compound  symmetry  case  method  remark  result
kesterite Cu₂ZnGeTe₄  -  substitutional Fe on the Ge site, 1-in-4 replacement  r²SCAN  -  net spin moment of the cell 4 μB; largest spin moment on one atom 3.523 μB
Cu₂NiSnO₄  P2/m  substitutional Co on the Cu site (site 2 of 2), doped with 6.25% cobalt  GGA-PBEsol  -  net spin moment of the cell 18 μB; largest spin moment on one atom 1.823 μB
GaAl₂AsSb₂  P3m1  substitutional S on the As site (next to 4 Al), 1-in-8 replacement  r²SCAN  doubtful  net spin moment of the cell 0.332 μB; largest spin moment on one atom 0.018 μB
RbLuO2  P63/mmc  neutral Lu vacancy, 32-atom cell  LDA  -  net spin moment of the cell 2.948 μB; largest spin moment on one atom 0.351 μB
silver tetracyanoborate  P4̄3m  substitutional Ga on the N site, 1-in-16 replacement  PBEsol+D3(BJ)  -  net spin moment of the cell 2 μB; largest spin moment on one atom 0.773 μB
Sr₃SiO  Pnma  substitutional As on the Si site, 1-in-8 replacement  HSE  doubtful  net spin moment of the cell 1 μB
WO3  P63/mcm  neutral O vacancy (next to 1 W), 24-atom cell  mTASK  doubtful: the moment doesn't fit the electron count, so bands are partly filled on this k-mesh  net spin moment of the cell 0.514 μB; largest spin moment on one atom 0.154 μB
trititanium aluminide  P6₃/mmc  substitutional Cu on the Al site, 1-in-12 replacement  GGA-PBEsol  doubtful  net spin moment of the cell 0.292 μB; largest spin moment on one atom 0.019 μB
BaZrAs2O8  C2/m  Sn substituting for As, 1 in 8  BEEF-vdW  -  net spin moment of the cell 1.002 μB; largest spin moment on one atom 0.626 μB
FeCoNiAl  F4̄3m  neutral missing Co atom, calculated in a cell of 32 atoms  r²SCAN  doubtful  net spin moment of the cell 41.06 μB
MgCd₂Te₃  Cm  neutral missing Cd atom (site 1 of 4), calculated in a cell of 36 atoms  r²SCAN  doubtful: the moment doesn't fit the electron count, so bands are partly filled on this k-mesh  net spin moment of the cell 0.999 μB; largest spin moment on one atom 0.166 μB
tellurium tetrabromide  P1̄  neutral Li interstitial, calculated in a cell of 30 atoms  PBEsol+D3(BJ)  -  net spin moment of the cell 1 μB; largest spin moment on one atom 0.279 μB
LaSAt  R-3m  neutral At vacancy, 24-atom cell  rVV10  doubtful: the moment doesn't fit the electron count, so bands are partly filled on this k-mesh  net spin moment of the cell 0.566 μB; largest spin moment on one atom 0.051 μB
HZO  I4₁md  substitutional Sc on the Hf site, 1-in-4 replacement  r²SCAN  -  net spin moment of the cell 1 μB
TiSn3SSe7  P3m1  N substituting for Se (site 4 of 7), 1 in 28  LDA  doubtful: the moment doesn't fit the electron count, so bands are partly filled on this k-mesh  net spin moment of the cell 0.883 μB; largest spin moment on one atom 0.425 μB
Ba₃Hf₂ZrO₉  P3̄m1  substitutional Nb on the Hf site, 1-in-6 replacement  r²SCAN  -  net spin moment of the cell 1 μB; largest spin moment on one atom 0.401 μB
copper(I) tetracyanoborate  P4̄3m  substitutional Sn on the B site, 1-in-4 replacement  GGA-PBEsol  -  net spin moment of the cell 1 μB; largest spin moment on one atom 0.036 μB
Y2CrMnO6  P21/c  neutral Y vacancy, 40-atom cell  HSEsol  not the ground state  net spin moment of the cell 25 μB; largest spin moment on one atom 3.422 μB
monoclinic CaGe₂O₅  -  substitutional Mg on the Ge site (6-fold site), 1-in-8 replacement  r2SCAN+rVV10  -  net spin moment of the cell 2 μB; largest spin moment on one atom 0.711 μB
AgCu₂BiF₈  I422  neutral Ag antisite on the Cu site, calculated in a cell of 24 atoms  GGA-PBEsol  -  net spin moment of the cell 2 μB; largest spin moment on one atom 0.682 μB
W₂Fe₃P  P6₃/mmc  substitutional S on the P site, 1-in-6 replacement  HSE  -  net spin moment of the cell 47.45 μB; largest spin moment on one atom 2.756 μB
BeCu₂Br₄  I4̄2m  substitutional S on the Br site, 1-in-20 replacement  GGA-PBEsol  doubtful: the moment doesn't fit the electron count, so bands are partly filled on this k-mesh  net spin moment of the cell 0.871 μB; largest spin moment on one atom 0.162 μB
Ga₂AlBN₄  P4̄2m  neutral N self-interstitial, calculated in a cell of 32 atoms  GGA-PBEsol  -  net spin moment of the cell 1 μB; largest spin moment on one atom 0.370 μB
akimotoite (magnesium metasilicate)  R3̄  substitutional C on the O site, 1-in-42 replacement  r2SCAN+D4  doubtful: the cell isn't fully relaxed  net spin moment of the cell 2 μB; largest spin moment on one atom 0.975 μB
BaIrPtO6  P312  neutral Ba interstitial, 27-atom cell  OFR2  doubtful: the moment doesn't fit the electron count, so bands are partly filled on this k-mesh  net spin moment of the cell 5.831 μB; largest spin moment on one atom 0.895 μB
monoclinic zinc tungstate  -  substitutional Ge on the W site, 1-in-4 replacement  AM05  -  net spin moment of the cell 2 μB; largest spin moment on one atom 0.652 μB
InAl4P2As3  I-4m2  Ti substituting for In, 1 in 5  r2SCAN+rVV10  -  net spin moment of the cell 1 μB; largest spin moment on one atom 0.858 μB
KLi₆BiO₆  R3̄m  neutral missing Li atom, calculated in a cell of 28 atoms  r²SCAN  -  net spin moment of the cell 1 μB; largest spin moment on one atom 0.148 μB
WMo3Se6Te2  Cm  Bi substituting for Se (site 1 of 3), 1 in 12  rVV10  doubtful: the moment doesn't fit the electron count, so bands are partly filled on this k-mesh  net spin moment of the cell 0.730 μB; largest spin moment on one atom 0.106 μB
strontium hexafluorotitanate  Fm3̄m  substitutional Bi on the Ti site, 1-in-4 replacement  revTPSS  -  net spin moment of the cell 1 μB; largest spin moment on one atom 0.240 μB
strontium dialuminate  C2/c  substitutional Se on the Al site (site 1 of 2), 1-in-8 replacement  GGA-PBEsol  -  net spin moment of the cell 1 μB
CsFeF₄  P4/nmm  neutral missing Cs atom (site 1 of 2), calculated in a cell of 24 atoms  r²SCAN  not the ground state  net spin moment of the cell 19 μB; largest spin moment on one atom 4.115 μB